Compound  System  Functional  Remark  Result
C-on-Si substitutional center near the interface of SiO2 with the polar basal planes of 4H-SiC  0.8 Å into the 4H-SiC from interface 1, the Si face, (0001), of 4H-SiC against SiO2, at a site bonded to 3 C + 1 O  HSE06  one site in one model; includes a wider rearrangement of the stack; this method missed its lab check  transition level above valence band of 4H-SiC (+2/0) 0.50 eV; transition level below conduction band of 4H-SiC (+2/0) 2.64 eV; transition level above valence band of amorphous SiO2 (+2/0) 2.67 eV; transition level below conduction band of amorphous SiO2 (+2/0) 4.80 eV
N segregated at the Σ9 (221)[1-10] symmetric tilt grain boundary in fcc Ir  1 solute atom per 0.89 nm²  r²SCAN  not checked against measurements  free-surface segregation energy from an interstitial site in bulk Ir (negative if bound) (solute at its most stable site on either fracture surface) -3.46 eV